Simulation summary

Within PET-OMat-S+D3(BJ) (machine-learned potential), Ga4Se3S (space group P-6m2) is found to have an incompressibility of 32 GPa. Cs2K2ZnSb2 (space group R-3m) was studied in DFT-LDA, where its incompressibility equals 16 GPa. SrLaCu2As2 (space group P-3m1, no. 164) was studied in PET-MAD-S 1.6 (machine-learned potential), where its incompressibility equals 67 GPa. Na2TeI6 (space group R-3, no. 148) was studied in r2SCAN+D3(BJ), where its incompressibility equals 12 GPa. Within DFT (PBEsol), ordered In0.25Al0.5Ga0.25P0.75Sb0.25 (space group Pm, no. 6) is found to have an incompressibility of 69 GPa. ScPtNiGa (space group P-6m2) was studied in DFT (PBEsol), where its incompressibility equals 149 GPa. Within PET-OMat-S (machine-learned potential), ordered ZnSi0.5Ge0.5P1.5Sb0.5 (space group P1, no. 1) is found to have an incompressibility of 67 GPa. ordered Na0.5Li0.5BC (space group Pmm2, no. 25) was studied in DFT (PBEsol), where its incompressibility equals 146 GPa. Within DFT (PBEsol), Mg2CdHgTe4 (space group I-4) is found to have an incompressibility of 39 GPa. Within PET-OMat-S (machine-learned potential), RuIr2Co (space group I-4m2, no. 119) is found to have an incompressibility of 275 GPa. BaGaAl (space group P4/nmm, no. 129) was studied in MACE-MPA-0 (machine-learned potential), where its incompressibility equals 25 GPa. Within PET-OMat-S (machine-learned potential), LaY3Co2In2 (space group Cm, no. 8) is found to have an incompressibility of 53 GPa. Co4NiSi10 (space group I4/mmm, no. 139) was studied in SevenNet-l3i5 (machine-learned potential), where its incompressibility equals 177 GPa. Within HSE06 hybrid DFT, ordered Ba0.5Sr0.5Po (space group P4/mmm, no. 123) is found to have an incompressibility of 27 GPa. Hf2TiGe2 (space group C2/m) was studied in MACE-MPA-0 (machine-learned potential), where its incompressibility equals 136 GPa. Within PET-MAD-S 1.6 (machine-learned potential), Ag3InSn2 (space group Cmcm, no. 63) is found to have an incompressibility of 55 GPa. Within DFT (PBEsol), La2Os4Ga3CuC2 (space group I4mm, no. 107) is found to have an incompressibility of 189 GPa. Ba2SrMg3O6 (space group C2, no. 5) was studied in r2SCAN meta-GGA, where its incompressibility equals 88 GPa. Within DFT (PBEsol), Zr4AgZn (space group P4/mmm, no. 123) is found to have an incompressibility of 110 GPa. RuCoCu2 (space group P4/mmm, no. 123) was studied in PET-OMat-S (machine-learned potential), where its incompressibility equals 182 GPa. bcc niobium was studied in DFT-LDA, where its incompressibility equals 194 GPa. Experiment gives it a bulk modulus of 170.2 GPa (300 K). Within PET-OMAD-S (machine-learned potential), Cu2SiSe2S (space group Cmc2_1, no. 36) is found to have an incompressibility of 77 GPa. Within HSE06 hybrid DFT, ordered Y2Se0.5S1.5Te (space group C2, no. 5) is found to have an incompressibility of 48 GPa. Zr4NbZn3 (space group P4/mmm, no. 123) was studied in HSE06 hybrid DFT, where its incompressibility equals 109 GPa. Within DFT (PBEsol), TaVSi (space group P-62m) is found to have an incompressibility of 213 GPa. CdHgZnS3 (space group P2_1, no. 4) was studied in Stillinger-Weber (force field), where its incompressibility equals 68 GPa. Ni2ZrGe2 (space group I4/mmm, no. 139) was studied in PET-OMat-S (machine-learned potential), where its incompressibility equals 153 GPa. Sc5RhAg4 (space group P4/mmm, no. 123) was studied in MACE-MPA-0 (machine-learned potential), where its incompressibility equals 76 GPa. Within MACE-MPA-0 (machine-learned potential), Al8P5Bi3 (space group Pm) is found to have an incompressibility of 70 GPa. Within PET-MAD-S 1.6 (machine-learned potential), Y7LuC3N (space group R3m, no. 160) is found to have an incompressibility of 54 GPa. B4PAsSb2 (space group R3m, no. 160) was studied in PET-MAD-S 1.6 (machine-learned potential), where its incompressibility equals 126 GPa. Within DFT (PBEsol), ordered Na0.5Li0.5AlSe2 (space group I-4, no. 82) is found to have an incompressibility of 34 GPa.